With r2SCAN, we obtain for the recoil ejection of O from the surface of initially bare Cu(111), then modified (added O: 9.1 per nm²) (kick along the outward normal to the O atom, which has 4 O-Cu bonds to the surface and lies 1.45 Å below the highest atom, 0.66 nm² cell at 0 K) a ⟨d(O-Cu)⟩ to the surface before the kick of 1.97 Å, an atoms-in-molecules (AIM) charge on the kicked O before the impulse of -1.05 e and a mean Bader charge on the bonded Cu neighbors before the kick of 0.47 e.